Simulation summary

We ran r²SCAN+rVV10 on Sb_5/O-TiN(111) (full O layer on the next N sites) (lowest-energy flat-lying configuration) (remark: an idealized termination; the flat form isn't level) and found that its smallest Sb-Sb separation within the cluster is 2.69 Å, its shortest adsorbate–O(surface) distance is 2.07 Å, its Σq_Bader over the cluster atoms is 1.68 e, its Σm_Hirshfeld over the cluster atoms (spin only) is 0.2 Bohr magnetons and its metal–support adhesion energy of the whole cluster, with the free cluster held in its adsorbed shape (positive if bound) is 1.37 eV.